Simulation summary

| crystal | symmetry | method | result |
|---|---|---|---|
| V7Sb3O24 | P1 | r²SCAN+U | electrons per atom (filled shells, V 3d) 2.9; band centre from the valence band top (filled shells, V 3d) -4.63 eV; electrons per atom (filled shells, Sb 5s) 0.6; band centre from the valence band top (filled shells, Sb 5s) -9.67 eV; electrons per atom (filled shells, Sb 5p) 1.0; band centre from the valence band top (filled shells, Sb 5p) -6.64 eV |
| Ga10PtSr2 | I4/mmm, no. 139 | r²SCAN | electrons per atom (filled shells, Pt 5d) 8.9; band centre from the Fermi level (filled shells, Pt 5d) -3.98 eV; electrons per atom (filled shells, Ga 4s) 1.1; band centre from the Fermi level (filled shells, Ga 4s) -6.63 eV; electrons per atom (filled shells, Ga 4p) 2.2; band centre from the Fermi level (filled shells, Ga 4p) -3.46 eV |
| Sc4TiZn5 | P4/mmm | r²SCAN | electrons per atom (filled shells, Sc 3d) 2.2; band centre from the Fermi level (filled shells, Sc 3d) -1.59 eV; electrons per atom (filled shells, Ti 3d) 3.2; band centre from the Fermi level (filled shells, Ti 3d) -1.33 eV; electrons per atom (filled shells, Zn 3d) 9.9; band centre from the Fermi level (filled shells, Zn 3d) -7.26 eV |
| Sb4Te2Se | R-3m, no. 166 | r²SCAN+rVV10 | electrons per atom (filled shells, Sb 5s) 1.9; band centre from the Fermi level (filled shells, Sb 5s) -9.43 eV; electrons per atom (filled shells, Sb 5p) 2.9; band centre from the Fermi level (filled shells, Sb 5p) -3.92 eV; electrons per atom (filled shells, Te 5s) 1.9; band centre from the Fermi level (filled shells, Te 5s) -11.79 eV |
| C30H34Co2N4O8 | P-1, no. 2 | r²SCAN+rVV10 | electrons per atom (filled shells, C 2p) 2.7; band centre from the valence band top (filled shells, C 2p) -5.68 eV; electrons per atom (filled shells, O 2p) 4.7; band centre from the valence band top (filled shells, O 2p) -4.57 eV |
| Ga3TlK2I6 | C2/m, no. 12 | r²SCAN+rVV10 | electrons per atom (filled shells, K 3p) 6.0; band centre from the valence band top (filled shells, K 3p) -13.51 eV; electrons per atom (filled shells, Tl 6s) 2.0; band centre from the valence band top (filled shells, Tl 6s) -4.42 eV; electrons per atom (filled shells, Tl 6p) 1.0; electrons per atom (filled shells, Ga 4s) 2.0 |
| Ba8As5I | I-4, no. 82 | r²SCAN+rVV10 | electrons per atom (filled shells, I 5p) 5.7; band centre from the valence band top (filled shells, I 5p) -4.38 eV |
| C12H16Cl2N4O5 | P-1, no. 2 | r²SCAN+rVV10 | electrons per atom (filled shells, N 2p) 3.7; band centre from the valence band top (filled shells, N 2p) -5.93 eV; electrons per atom (filled shells, Cl 3p) 5.7; band centre from the valence band top (filled shells, Cl 3p) -0.96 eV |
| ordered ZnI1.5Br0.5 | Pmm2, no. 25 | r²SCAN+rVV10 | electrons per atom (filled shells, Zn 3d) 10; band centre from the valence band top (filled shells, Zn 3d) -6.47 eV; electrons per atom (filled shells, I 5p) 5.5; band centre from the valence band top (filled shells, I 5p) -1.86 eV; electrons per atom (filled shells, Br 4p) 5.6; band centre from the valence band top (filled shells, Br 4p) -2.56 eV |
| TlKRb2Br6 | P21/c, no. 14 | r²SCAN+rVV10 | electrons per atom (filled shells, Rb 4p) 6.0; band centre from the valence band top (filled shells, Rb 4p) -8.78 eV; electrons per atom (filled shells, K 3p) 6.0; band centre from the valence band top (filled shells, K 3p) -11.64 eV; electrons per atom (filled shells, Tl 6s) 1.1; band centre from the valence band top (filled shells, Tl 6s) -5.18 eV |
| CuPt3Sr2Sb4 | P-4m2, no. 115 | r²SCAN | electrons per atom (filled shells, Pt 5d) 9.2; band centre from the Fermi level (filled shells, Pt 5d) -3.60 eV; electrons per atom (filled shells, Cu 3d) 9.8; band centre from the Fermi level (filled shells, Cu 3d) -2.96 eV; electrons per atom (filled shells, Sb 5s) 1.7; band centre from the Fermi level (filled shells, Sb 5s) -9.81 eV |
| SnMnCdCl6 | P-31c, no. 163 | r²SCAN+U+rVV10 | electrons per atom (filled shells, Cd 4d) 10; band centre from the valence band top (filled shells, Cd 4d) -7.73 eV; electrons per atom (filled shells, Mn 3d) 5.2; band centre from the valence band top (filled shells, Mn 3d) -3.22 eV; electrons per atom (filled shells, Sn 5s) 2.0; band centre from the valence band top (filled shells, Sn 5s) -4.61 eV |